When CaC2-type BaO2 is calculated with PBE0, the theoretical bandgap is 4.53 eV.

We ran DFT (PBEsol) on Re2WMoO12 (space group P4mm) (biaxially strained by +1.6% in the (001) plane, cell otherwise fixed) (remark: doubtful: the cell's symmetry or starting geometry may have kept it from a lower structure) and found that its mean nearest-neighbor separation is 1.888 Å, its smallest first-neighbour distance of tungsten is 1.909 Å and its distance from tungsten to the furthest atom in its first coordination sphere is 1.927 Å.

We ran DFT (PBEsol) on Ag3Cu5O4 (space group Cm) (+1.6% strain applied along the [001] axis) and found that its elastic strain energy is 0.220 meV atom⁻¹ and its stress along the uniaxial loading direction (positive for tension) is 0.324 GPa.

We ran optB86b-vdW on PdSe (space group Fm-3m) and found that its density of states within about 0.2 eV of the Fermi energy is 0.565 states/eV per atom and its mean Fermi speed is 9.537 10⁵ m/s.